DFT results

1. α-yttrium trialuminide: RPBE (remark: doubtful) DOS near EF (about ±0.2 eV) 0.316 states/eV per atom